crystal, space group, system, functional, result
InBP₂, No. 115, "+4.5% biaxial strain in the (001) plane, other dimensions held", WC, "near-Fermi-level density of states (DOS, window half-width ≈ 0.2 eV) 0.051 states/eV per atom"
Li2NiAlO4, C2/m, -0.75% biaxial strain in the (001) plane, PBEsol, "near-Fermi-level density of states (DOS, window half-width ≈ 0.2 eV) 0.275 states/eV per atom; spin polarization ratio near the Fermi energy 99.85 %; max. atomic spin moment ms 0.741 Bohr magnetons; E(ε) − E(0) 0.885 meV per atom; average in-plane stress (tensile positive) -1.982 GPa"